r2SCAN+rVV10 gives an In atom (bonded to N and 2 C) of gaseous (bis(trimethylsilyl)amido)diethylindium (InEt2(hmds)) (isolated molecule) an In–N bond length of 2.12 Å and an In–C bond length of 2.17 Å.

r2SCAN predicts that a Ga atom (neighbours O at 1.87, 1.87 and 1.92 Å; H at 1.56 Å; nearest metal Ga at 2.85 Å; 1.56 Å from the defect) at an O vacancy holding one H (charge -1; as H on metal; the missing O was bonded to 3 Ga; nearest metals Ga at 1.5 Å, Ga at 1.7 Å, Ga at 2.2 Å, Ga at 2.9 Å and Ga at 3.4 Å) in amorphous Ga2O3 (remark: such values missed their lab check; a learned potential made the glass; metals trap two of the electrons, and in HSE06 such forms are almost never as stable as charge +1; includes a lasting rearrangement of the glass) has a ⁷¹Ga quadrupole coupling constant (C_Q) of -22.2 MHz and an asymmetry parameter η of the electric field gradient tensor of 0.51.

scalar-relativistic r2SCAN predicts that a free pair of neutral carbon and potassium atoms (lowest electronic state found, relative to the separate atoms) (remark: not checked against measurements) has an interaction energy at a separation of 0.8 Å of 72.80 eV, an interaction energy at a separation of 0.9 Å of 43.26 eV, an interaction energy at a separation of 1 Å of 26.15 eV, an interaction energy at a separation of 1.1 Å of 16.24 eV, an interaction energy at a separation of 1.2 Å of 10.41 eV and an interaction energy at a separation of 1.3 Å of 6.883 eV.

rev-vdW-DF2 predicts that the reaction Co(acac)* + H* → Co* + Hacac* on Co/Si-terminated CoSi(100) (Hacac: acetylacetone (enol), acac: acetylacetonate) (remark: this method puts whole depositions too far uphill) has a reaction energy with each species adsorbed separately of 0.77 eV.

RPA+rSE@PBEsol//r2SCAN+rVV10 predicts that acetic acid adsorbed on aminated monoclinic HfO2(001), with 3.8 bridging NH2 and 3.8 bridging OH per nm² (coverage 0.95 per nm², intact) (remark: not checked against measurements; the surface is metastable, as it has a lower form; at best metastable, as a reacted form is lower in r2SCAN+rVV10; a bond of the surface opens) has an adsorption energy, defined as E(adsorbate/surface) − E(surface) − E(free adsorbate) of -1.23 eV.

HSE06 gives magnesium at the indium position (MgIn) in c-indium sesquioxide (charge 0, spin 1/2, on the In site with 6 O at a mean 2.19 Å, about C2 symmetry, nucleus: Mg with 6 O at 2.09 to 2.17 Å, part of the defect, 2.09 Å from the atom with the most spin) (remark: a lower, rearranged state exists; the isotropic part lacks core polarization) a smallest-magnitude principal value of the ²⁵Mg hyperfine tensor of 4.53 MHz, a principal value of A(²⁵Mg) with the second-largest magnitude of 4.69 MHz and a magnesium-25 hyperfine interaction along the principal axis of strongest coupling of 5.05 MHz.

scalar-relativistic Hartree-Fock predicts that a free pair of neutral cesium and hafnium atoms (lowest electronic state found, spin-unrestricted) (remark: unlike r2SCAN's) has a N_α − N_β at R = 0.5 Å of 3, a N_α − N_β at R = 0.9 Å of 3, a N_α − N_β at R = 1 Å of 3, a N_α − N_β at R = 1.2 Å of 3, a N_α − N_β at R = 1.3 Å of 5 and a N_α − N_β at R = 1.5 Å of 5.

RPBE predicts that oxygen atom bound to the bare rhenium(0001) surface (coverage 0.95 per nm²) has a shortest interfacial O-Re bond, adsorbate O to substrate Re of 2.04 Å.

PBEsol on r2SCAN+rVV10 geometries predicts that anatase TiO₂:Sr,Ta (1 Sr and 2 Ta at Ti sites, 16-formula-unit cell) (lowest arrangement found, stress-free, space group C2, the ideal anatase cell's axes a ≤ b) (remark: not checked against measurements) has an avg. Ta Born effective charge (BEC, aa component) of 8.04 e, a mean Born effective charge Z*_bb of Ta of 8.04 e, a mean Z*_cc(Ta) of 6.58 e, an avg. Ti Born effective charge (BEC, aa component) of 6.19 e, a mean Born effective charge Z*_bb of Ti of 6.19 e and a mean Z*_cc(Ti) of 5.44 e.

B2GP-PLYP-D3(BJ)//ωB97X-D3(BJ) gives the reaction AlH₂(SiH₃)(g) + e⁻ → AlH₂⁺(g) + SiH₃⁻(g) + e⁻ (remark: not checked against measurements) a thermochemical onset at 0 K of 8.73 eV.

a collision-limit estimate on PBE0-D3(BJ) predicts that the gas-phase reaction SiH3Et → SiH2Et + H (remark: not checked against measurements) has an upper limit of log10 k∞ (k∞ in s⁻¹) at 200 °C of -23.7, an upper limit of log10 k∞ (k∞ in s⁻¹) at 300 °C of -16.6 and an upper limit of log10 k∞ (k∞ in s⁻¹) at 400 °C of -11.6.

binary-encounter-Bethe (BEB) theory on Hartree-Fock orbitals with an ωB97M-V threshold predicts that gaseous GeMeF (name: fluoro(methyl)germanium) (remark: not checked against measurements) has a total cross section for ionization by electron impact at 10 eV of 0.136 Å², a total cross section for ionization by electron impact at 12 eV of 0.528 Å², a total cross section for ionization by electron impact at 15 eV of 1.07 Å², a total cross section for ionization by electron impact at 20 eV of 2.54 Å², a total cross section for ionization by electron impact at 30 eV of 4.78 Å² and a total cross section for ionization by electron impact at 50 eV of 6.62 Å².

HSE06 gives a rhodium interstitial (Rhᵢ) in diamond cubic elemental silicon [Fd-3m] (charge 0, spin 1/2, about C2v symmetry, nucleus: Si with 4 Si at 2.36 Å, 6.05 Å from the atom with the most spin, mean of 4 alike) (remark: sensitive to the k-mesh; the isotropic part lacks core polarization) a smallest-magnitude principal value of the ²⁹Si hyperfine tensor of -1.98 MHz, a ²⁹Si A-tensor principal component of second-largest magnitude of -2.09 MHz and a largest-magnitude principal value of the ²⁹Si hyperfine tensor of -4.18 MHz.

ωB97M-V//ωB97X-D3(BJ) predicts that gaseous NbH5 (name: niobium pentahydride) has an E(cation, rearranged minimum) − E(cation, neutral geometry) of -3.63 eV and an anion energy change on optimisation from the neutral molecule's geometry of -0.21 eV.

PBEsol gives diffusion of silicon-site germanium via silicon vacancies in fluorite-type cobalt disilicide (path: the lowest for long-range travel) (remark: a rival form or path lies close; not checked against measurements) an activation energy for migration under hydrostatic strain, volume change -1.5% of 1.746 eV, an activation energy for migration under hydrostatic strain, volume change +1.5% of 1.666 eV, a diffusion barrier with -2% equibiaxial strain applied in the (001) plane (most favourable orientation) of 1.604 eV, a diffusion barrier with +2% equibiaxial strain applied in the (001) plane (most favourable orientation) of 1.502 eV, a migration energy at -1% strain under uniaxial stress along [100], most favorable orientation of 1.665 eV and a migration energy at +1% strain under uniaxial stress along [100], most favorable orientation of 1.667 eV.

transition-state theory on rev-vdW-DF2//r2SCAN+rVV10 gives the reaction [C2H3O2]* + Ru(dmbd)(CO)3 → [C2H3O2]Ru(dmbd)(CO)2* + CO (Ru(dmbd)(CO)3 = tricarbonyl(2,3-dimethylbutadiene)ruthenium) at a full inhibitor layer of acetic acid (bound by AcOH → C2H3O2* + ½ H2; 7.6 per nm²), less one molecule per cell, on clean (0001) surface of ruthenium (1.57 nm² cell, gas at 10 Pa) (remark: not checked against measurements; from a constrained structure, not a true saddle; the true top may be higher; with estimated vibrations) a log10(r_net / s⁻¹) per site at 150 °C, competing reactions neglected of -30.1, a log10(r_net / s⁻¹) per site at 250 °C, competing reactions neglected of -24.9 and a log10(r_net / s⁻¹) per site at 350 °C, competing reactions neglected of -21.3.